DFT results

| Compound | System | Method | Remark | Result |
|---|---|---|---|---|
| pristine Al(111) | ordered monolayer of the carboxylic acid C8H8O2 (R-COOH → RCOO* + ½ H2, R = benzyl), packing density 4.84 molecules/nm², 2 per supercell | BEEF-vdW on rev-vdW-DF2 geometries | this kind of calculation missed its lab check; such changes were mostly too negative; a thicker slab binds a little more weakly | work function difference (coated minus uncoated) -1.38 eV |
| bare Rh(111) | ordered monolayer of the alkyne C20H38 (R-C≡CH → RCC* + ½ H2, R = octadecyl), 4.6 molecules per nm², 2 per cell | optB88-vdW on rev-vdW-DF2 geometries | this kind of calculation missed its lab check; such changes were mostly too negative; noisy by about 0.05 eV | work function difference (coated minus uncoated) -1.41 eV |
| bare Au(111) | ordered monolayer of C6H6O (R-OH → RO* + ½ H2, R = phenyl), 3.92 molecules per nm², 2 per cell | optB88-vdW on rev-vdW-DF2 geometries | this kind of calculation missed its lab check; such changes were mostly too negative; noisy by about 0.05 eV; without the herringbone reconstruction | work function difference (coated minus uncoated) -0.58 eV |
| bare Co(0001) | ordered monolayer of the phosphonic acid C18H39O3P (R-PO(OH)2 → RPO3* + H2, R = octadecyl), 4.76 molecules per nm², 1 per cell | r2SCAN+rVV10 on rev-vdW-DF2 geometries | this kind of calculation missed its lab check; such changes were mostly too negative | work function difference (coated minus uncoated) -1.88 eV |
| clean rutile TiO2(110) | ordered monolayer of the sulfonic acid C12H26O3S (R-SO3H → RSO3* + H*, R = dodecyl, H* on a surface anion), packing density 5.23 molecules/nm², 2 per supercell | r2SCAN+rVV10 on rev-vdW-DF2 geometries | this kind of calculation missed its lab check; sensitive to the slab's thickness; such changes were mostly too negative; not every molecule is bonded to the surface; protons moved, so the layer isn't quite the equation's product | Φ_coated − Φ_uncoated (step in E_vac at zero band bending) -1.15 eV |
| pristine W(110) | ordered monolayer of the carboxylic acid C12H25NO2 (R-COOH → RCOO* + ½ H2, R = 11-aminoundecyl), packing density 3.54 molecules/nm², 1 per supercell | rev-vdW-DF2 | this kind of calculation missed its lab check; such changes were mostly too negative; a carboxylate has bent over, and binds through its carbon too | work function difference (coated minus uncoated) -2.01 eV |
| clean rutile SnO2(110) | ordered monolayer of the phosphonic acid C11H25O3P (R-PO(OH)2 → RPO3H* + H*, R = undecyl, H* on a surface anion), packing density 2.33 molecules/nm², 1 per supercell | rev-vdW-DF2 | this kind of calculation missed its lab check; sensitive to the slab's thickness; such changes were mostly too negative; protons moved, so the layer isn't quite the equation's product | Φ_coated − Φ_uncoated (step in E_vac at zero band bending) -1.21 eV |
| bare Ni(111) | ordered monolayer of the phosphonic acid C7H9O3P (R-PO(OH)2 → RPO3H* + ½ H2, R = benzyl), 4.81 molecules per nm², 2 per cell | r2SCAN+rVV10 on rev-vdW-DF2 geometries | this kind of calculation missed its lab check; such changes were mostly too negative | work function difference (coated minus uncoated) -0.97 eV |
| pristine Pt(111) | ordered monolayer of the phosphonic acid C4H11O3P (R-PO(OH)2 → RPO3* + H2, R = butyl), packing density 5 molecules/nm², 1 per supercell | r2SCAN+rVV10 on rev-vdW-DF2 geometries | this kind of calculation missed its lab check; such changes were mostly too negative | work function difference (coated minus uncoated) -1.66 eV |
| pristine Ir(111) | ordered monolayer of the sulfonic acid C12H26O3S (R-SO3H → RSO3* + ½ H2, R = dodecyl), packing density 5.24 molecules/nm², 1 per supercell | optB88-vdW on rev-vdW-DF2 geometries | this kind of calculation missed its lab check; such changes were mostly too negative; noisy by about 0.05 eV | work function difference (coated minus uncoated) -3.43 eV |
| bare CoSi2(111), ending in a Si-Co-Si trilayer | ordered monolayer of the thiol C10H5F17S (R-SH → RS* + ½ H2, R = 1H,1H,2H,2H-perfluorodecyl), packing density 3.28 molecules/nm², 2 per supercell | BEEF-vdW on rev-vdW-DF2 geometries | this kind of calculation missed its lab check; such changes were mostly too negative | work function difference (coated minus uncoated) -0.02 eV |
| bare wurtzite ZnO(10-10) | ordered monolayer of the carboxylic acid C8H8O2 (R-COOH → RCOO* + H*, R = benzyl, H* on a surface anion), packing density 2.98 molecules/nm², 1 per supercell | BEEF-vdW on rev-vdW-DF2 geometries | this kind of calculation missed its lab check; such changes were mostly too negative | Φ_coated − Φ_uncoated (step in E_vac at zero band bending) -0.73 eV |
| H–Si(110) (one H on each surface Si) | ordered monolayer of the alkene C6H12 (Si-H* + R-CH=CH2 → Si-CH2CH2R*, R = butyl), packing density 4.79 molecules/nm², 2 per supercell | BEEF-vdW on rev-vdW-DF2 geometries | this kind of calculation missed its lab check; such changes were mostly too negative | Φ_coated − Φ_uncoated (step in E_vac at zero band bending) -0.68 eV |
| H-capped diamond(111), each top C atom bonded to exactly one H | ordered monolayer of the alkene C14H28 (C-H* + R-CH=CH2 → C-CH2CH2R*, R = dodecyl), packing density 3.65 molecules/nm², 1 per supercell | BEEF-vdW on rev-vdW-DF2 geometries | this kind of calculation missed its lab check; such changes were mostly too negative | Φ_coated − Φ_uncoated (step in E_vac at zero band bending) -0.38 eV |